Calculated properties

* TmIr2 (space group Fd-3m), neutral Tm vacancy, 24-atom cell, Ir-rich: PBEsol defect formation enthalpy ΔHf 2.07 eV
* ordered Sc0.25In0.5Al0.25N (space group R3m), (11-20)-oriented surface, slab thickness = 4.7 Å: WC workfunction 4.26 eV
* Mg3Ag3Zn2 (space group Immm), (100)-oriented surface, slab thickness = 5.0 Å: PBEsol E_surf 1.15 J m⁻²
* ordered Mg0.25Cd0.5Hg0.25Te (space group Amm2), Va_Te^{×} (next to 2 Cd and 2 Hg), 32-atom host supercell, chemical potentials taken from the elemental phases: PBEsol defect formation enthalpy ΔHf 1.81 eV
* Mn2SCl2 (space group C2/m), neutral Cl-on-S antisite, 30-atom cell: r²SCAN+rVV10 calculated widest DOS gap near the Fermi level EF 2.349 eV, calculated highest occupied to lowest unoccupied eigenvalue gap 0.000 eV
* Ta2Mo2CN (space group P-3m1), (10-10)-oriented surface, slab thickness = 13.4 Å: HSE06 workfunction 3.78 eV
* Y3PdZn3Ge2 (space group P31m), neutral Zn-on-Ge antisite, 54-atom cell: mBEEF electronic density of states near the Fermi level (within about 0.4 eV) 0.401 states/eV per atom
* Cu2Al (space group I41/amd), (001)-oriented surface, slab thickness = 16.7 Å: HISS calculated energy band gap 0.00 eV